[PBEsol] Ge2SnV (space group #25), in the SnSiGe2 lattice: average band velocity magnitude at EF = 2.144 10⁵ m/s
[PBEsol] CoNiSi6Ti (space group #156), +2% uniaxial deformation along [1-100], cell otherwise fixed (remark: doubtful: the average over energy may be far from the value at the Fermi level itself, and can even change the other way): average DOS within approximately ±0.2 eV of the Fermi level = 0.266 states/eV per atom
[r²SCAN] As2BaCo2O8 (space group #148): magnetization M = 0.46 μ_B/atom
[r²SCAN] CdN2Ti2 (space group #99), under 10 GPa pressure: calculated band gap = 0.00 eV
[WC] Hf3N4Nb (space group #166): calculated band gap = 0.00 eV
[PBE+U] Sr3IrFeO6 (space group R-3c): lattice constant a = 9.673 Å, lattice constant c = 11.27 Å
[LDA] AsNbP2TaW (space group #8): average DOS within approximately ±0.4 eV of the Fermi level = 0.317 states/eV per atom
[r²SCAN+rVV10] Ta6VC7 (space group Immm): formation energy from the elements = -0.72 eV/atom